Computed values

Within ωB97M-V/SMD//B3LYP-D4, the TS1 structure for attack of HCl on Sc(OH)$_2$(H$_2$O)-NHSc(OH)$_2$(H$_2$O) (a molecular model of ScN) leading to Sc–N cleavage in water (3 further explicit waters, etchant at 1 mol/L, its parts already together, a path on which the metal first binds the new group; at this point: Sc-Cl forms) is found to have a WBI of the forming Sc–Cl bond of 0.21.